Simulation summary

Within r2SCAN-D4//ωB97X-D3(BJ), the gas-phase ion-pair formation e⁻ + NbCl5(NH3) → NbCl5⁻ + NH3⁺ + e⁻ (remark: not checked against measurements) is found to have a minimum energy thermochemically required for the reaction at 0 K of 8.02 eV.
an O vacancy near the interface of monoclinic-phase HfO2(001) on an amorphous SiO2 layer (4.6 Å into the amorphous SiO2 from interface 2, at a site bonded to 2 Si, Fermi level at the VBM of monoclinic HfO2, against O2 molecules) was studied in r²SCAN (remark: one site in one model; not checked against measurements), where its ΔEf, charge state +1 equals 4.89 eV and its ΔEf, charge state 0 equals 5.34 eV.